PBEsol gives ordered Cd0.8Zn0.2Se0.4Te0.6 (Imm2, orthorhombic) a bulk modulus of 47 GPa.
PET-OMat-S (machine-learned potential) gives MoNb (Fd-3m, cubic) a G_Hill of 60.86 GPa, a Young's modulus (Voigt–Reuss–Hill average) of 166.6 GPa, an elastic stiffness c11 of 332.0 GPa, an elastic stiffness c12 of 151.2 GPa, an elastic stiffness c44 of 46.47 GPa and a VRH Poisson's ratio of 0.369.
HSE06 predicts that NiCu5Al4 (P3m1) (remark: doubtful: it includes the strain energy of another functional's geometry) has a formation enthalpy of 0.04 eV/atom.
PBEsol predicts that Pd substituting for Rh (site 1 of 2) in RuRh4Pt7 (P-3m1) (25% Pd) has a density of electronic states g(E) within roughly 0.4 eV on either side of the Fermi level of 1.480 states/eV per atom.
HSE06 predicts that a neutral barium self-interstitial in VInBaF6 (P3m1, trigonal) (cell size N_atoms = 27) has a calculated max. energy gap near EF of 2.167 eV, a calculated energy gap between occupied and unoccupied states of 0.176 eV, a total magnetization of the cell of 8 Bohr magnetons and a maximum local spin moment of 2.265 Bohr magnetons.
PBEsol gives a scandium-on-cadmium substitution in orthorhombic cadmium diphosphide (substitution level 1/16) a ΔE_sub of -0.52 eV.
PBEsol gives In2AlAs2Sb (C2/m) a unit cell dimension a of 6.780 angstrom, a lattice parameter b of 3.915 angstrom, a unit-cell parameter c of 10.22 angstrom, a ρ_calc of 6.465 g cm⁻³, an average distance from each atom to its closest neighbor of 2.772 angstrom and a mean Al–neighbor distance (6 nearest neighbors) of 2.657 angstrom.
PBEsol predicts that In2ScS4 (Imma, orthorhombic) has a density of electronic states g(E) within roughly 0.4 eV on either side of the Fermi level of 0.399 states/eV per atom.
LDA gives ordered AgSn0.5Ge0.5SiP3 (P1, triclinic) a density of electronic states g(E) within roughly 0.4 eV on either side of the Fermi level of 0.137 states/eV per atom.
HSE06 predicts that S substituting for O (site 5 of 5) in PbZrO3 (Pbam) (1 in 24) has a unit cell dimension a of 6.069 angstrom, a lattice parameter b of 11.99 angstrom, a unit-cell parameter c of 8.201 angstrom, a mean dopant-site bond length (CN = 3) of 2.653 angstrom and a relative change in volume per atom of 4.006 %.
r2SCAN predicts that TiMgN2(11-20) surface (R-3m, rhombohedral) (4.5 Å slab) has an E_vac − E_VBM of 3.95 eV.
vdW-DF2 predicts that VCs2F4(001) surface (I4/mmm, tetragonal) (14.6 Å slab) (remark: not the ground state) has a work function of 1.85 eV.
MACE-MPA-0 (machine-learned potential) predicts that Lu2SbPO8 (P-42m, tetragonal) (remark: doubtful: the cell and its end members may not have kept one structure) has a mixing energy relative to LuPO4 and LuSbO4 in the P4/nbm structure of 42.32 meV/atom.
HSE06 gives a neutral silver-on-lanthanum antisite defect (17-fold site) in Zn6Ag5La3 (C2/m, monoclinic) (cell size N_atoms = 28) a density of electronic states g(E) within roughly 0.4 eV on either side of the Fermi level of 0.435 states/eV per atom.
PBEsol predicts that a neutral Cr vacancy (14-fold site) in V2Cr3 (I4/mmm) (25-atom cell, V-rich) has an E_f of 3.32 eV.
SOGGA gives the (10-10) surface of YNi2Ge (P63/mmc) (10.5 Å film) (remark: doubtful: it includes the strain energy of another functional's geometry) a surface energy σ of 2.12 J/m².
HSE06 gives a strontium-on-ruthenium substitution in TiSi2-type Al2Ru (substitution level 1/8) (remark: doubtful) a total magnetization of the cell of 0.000 Bohr magnetons.
PBEsol gives ordered Mg0.2Hg0.4Zn0.4Te(100) surface (Imm2, orthorhombic) (8.9 Å slab) an E_vac − E_VBM of 5.06 eV.
TM gives AlB2-type yttrium diboride a density of electronic states g(E) within roughly 0.4 eV on either side of the Fermi level of 0.321 states/eV per atom.
HSE12 predicts that the (001) surface of GaAlCl4 (P21/c) (9.4 Å film) has a calculated band gap of 5.67 eV.
HSE06 predicts that the (110) surface of Rh4Cu (I4/m) (8.4 Å film) has a calculated band gap of 0.00 eV.
BLYP predicts that a neutral silicon self-interstitial in RuHf2Si2 (P4/mbm, tetragonal) (cell size N_atoms = 30) has a density of electronic states g(E) within roughly 0.4 eV on either side of the Fermi level of 0.412 states/eV per atom.
PBEsol+D3(BJ) gives ZnAuMg2Ba (I4mm, tetragonal) a density of electronic states g(E) within roughly 0.2 eV on either side of the Fermi level of 0.689 states/eV per atom.
HSE06 predicts that the (010) surface of TaNb2W2Mo (Amm2) (9.0 Å film) (remark: doubtful: it includes the strain energy of another functional's geometry) has a surface energy σ of 3.02 J/m².
TM gives Al2Ga4PAs5 (R3, rhombohedral) a calculated max. energy gap near EF of 1.096 eV and a calculated energy gap between occupied and unoccupied states of 1.096 eV.
HSE06 gives VSi2O6(001) surface (C2/c, monoclinic) (5.0 Å slab) a maximum local spin moment of 0.823 Bohr magnetons.
PBEsol predicts that Cd substituting for Mg (site 1 of 3) in Mg3Zr2Ga3 (Pmmm) (1 in 12) has a density of electronic states g(E) within roughly 0.4 eV on either side of the Fermi level of 0.346 states/eV per atom.
PET-MAD-S 1.6+D3(BJ) (machine-learned potential) predicts that a neutral vacant selenium site (site 2 of 4) in ordered Mg0.5Hg0.5Se (P1, triclinic) (vs. pure elements, 32 atoms/cell) has an E_f of 1.87 eV.
r2SCAN predicts that AlCoTi2(11-20) surface (R3m, rhombohedral) (4.3 Å slab) (remark: doubtful) has a surface energy σ of 1.76 J/m².
HSE06 gives Zr3Hf3GeSi2 (P-62m, hexagonal) a calculated band gap of 0.00 eV.
r²SCAN+SOC predicts that a neutral gallium-on-yttrium antisite defect in Ga2Zn2YSr (P-3m1, trigonal) (cell size N_atoms = 24) has a density of electronic states g(E) within roughly 0.4 eV on either side of the Fermi level of 0.410 states/eV per atom.
AM05 gives In3Zr2 (P4/m, tetragonal) (remark: doubtful: it includes the strain energy of another functional's geometry) a formation enthalpy of -0.36 eV/atom.